Computed values

- ordered Hf<sub>0.5</sub>Zr<sub>0.5</sub>O<sub>2</sub> [No. 7], germanium substitutional on hafnium (Ge<sub>Hf</sub>), polar orthorhombic phase, Hf and Zr in alternate (001) planes, charge 0, atom: O with 1 Hf at 2.01 Å and 2 Zr at 2.01 to 2.13 Å, 2.8 Å from the defect: r2SCAN Bader charge of O (ground state) -1.27 e, change in the Bader charge of O (from the perfect crystal) 0.08 e
- clean amorphous InGaZnO<sub>4</sub>, surface O atom (bonded to Ga, Zn and In, and to Zn of the adsorbate; 1.9 Å below the adsorbate-free surface's top heavy atom) beside intact adsorbed ZnCl2, coverage 0.86 per nm²: r2SCAN on r2SCAN+rVV10 geometries (remark: one small patch, and a learned potential made the glass) Bader charge of O (ground state) -1.29 e, Bader charge of O (with the core hole, counting its charge) -0.81 e
- amorphous SiO2 with 4.1 OH per nm², surface O atom (bonded to Si, and to Si of the adsorbate; 0.5 Å below the adsorbate-free surface's top heavy atom) beside the adsorbed product of the step O-H* + Si(nPr)(OMe)3 → O-Si(nPr)(OMe)2* + MeOH, coverage 0.69 per nm²: r2SCAN on r2SCAN+rVV10 geometries (remark: one small patch, and a learned potential made the glass; the surface is metastable, as it has a lower form; the product may have lower forms) Bader charge of O (ground state) -1.63 e, Bader charge of O (with the core hole, counting its charge) -0.91 e
- pristine molybdenum (110) substrate, O atom (bonded to C; one of 3 alike) of intact adsorbed Mo(CO)6, coverage 0.89 per nm²: r2SCAN on r2SCAN+rVV10 geometries (remark: partly dissociated, with a bond stretched by over 18%) Bader charge of O (ground state) -1.12 e, range of the initial-state O 1s shifts over the like atoms (highest less lowest) 0.17 eV